We ran r2SCAN meta-GGA on tantalum at an interstitial site in cubic ordered In$_{0.25}$Al$_{0.75}$P [#215] (atomically ordered alloy) and found that its shortest Ta–P bond length, q = +4 is 2.34 angstrom, its shortest Ta–Al bond length, q = +2 is 2.63 angstrom, its shortest Ta–Al bond length, q = +1 is 2.58 angstrom, its shortest Ta–Al bond length, q = 0 is 2.58 angstrom and its shortest Ta–Al bond length, q = -1 is 2.55 angstrom.